Within DFT (r2SCAN), orthorhombic AgMg$_4$Sr (space group Cmcm) is found to have an energy of formation of -0.10 eV per atom.

Within DFT (r2SCAN), trigonal CuIr$_2$ (space group P$\bar{3}$m1) is found to have an energy of formation of 0.06 eV per atom.

Within DFT (r2SCAN), wurtzite CdO (space group P63mc) is found to have an energy of formation of -1.18 eV per atom. In experiments on CdO (monteponite, Fm-3m), the formation enthalpy is -258.2 kJ/mol.

Within DFT (r2SCAN), triclinic AlGa$_7$Si$_8$O$_{28}$ (space group P1) is found to have an energy of formation of -2.63 eV per atom.